Computed values

RPBE run on cubic Mn2VGe(110) surface (Fm-3m) (remark: on (110), C next to Mn and V, O to V) finished: ΔE‡(CO* dissociation, RPBE) = 1.46 eV, DFT-RPBE transition state energy for dissociative chemisorption of CO = -0.25 eV
RPBE run on rhombohedral Nd2Au2Zn15(0001) surface (R-3m) (remark: on the NdZn3 side of (0001), next to Nd and Zn) finished: ΔE‡(CO* dissociation, RPBE) = 1.54 eV, DFT-RPBE CO dissociation barrier starting from the gas-phase molecule = 1.03 eV, final-state energy EFS for CO dissociation (adjacent fragments, RPBE) = -0.50 eV, DFT-RPBE transition state energy for dissociative chemisorption of CO = 1.028 eV
RPBE run on Nb3W2Mo4 (P-3m1), (0001) surface (remark: on (0001), C next to Mo, Nb and W, O to Mo and Nb) finished: ΔE‡(CO* dissociation, RPBE) = 0.98 eV, DFT-RPBE transition state energy for dissociative chemisorption of CO = -0.90 eV, final-state energy EFS for CO dissociation (adjacent fragments, RPBE) = -2.36 eV
RPBE run on hexagonal InHf4N3(0001) surface (P6_3/mmc) (remark: on the Hf side of (0001), next to Hf) finished: ΔE‡(CO* dissociation, RPBE) = 0.82 eV, final-state energy EFS for CO dissociation (adjacent fragments, RPBE) = -4.39 eV, DFT-RPBE transition state energy for dissociative chemisorption of CO = -1.397 eV
RPBE run on orthorhombic Hf2ZrAs(130) surface (Cmcm) (remark: on (130), next to Hf and Zr) finished: ΔE‡(CO* dissociation, RPBE) = 0.21 eV, final-state energy EFS for CO dissociation (adjacent fragments, RPBE) = -3.62 eV